First-principles data

formula & case & functional & remark & log10 of the zero-point-corrected forward rate per second (at 125 °C) & log10 of the zero-point-corrected forward rate per second (at 400 °C) & log10 of the zero-point-corrected reverse rate per second (at 125 °C) & log10 of the zero-point-corrected reverse rate per second (at 400 °C) \\
\hline
SiO₂ on strained Si₀.₇₅Ge₀.₂₅(001), lattice-matched in-plane to Si & Si dangling bond (backed by two Si and one Ge, a model of the Pb1 centre) near the interface, 1.0 Å into the Si0.75Ge0.25 from interface 1, total charge 0, reaction: Si-H → bare Si + H in a nearby bond & HSE06 + transition-state theory with a kT/h prefactor & one path at one site in one model; this method missed its lab check & -20.1 & -6.4 & 5.7 & 8.9 \\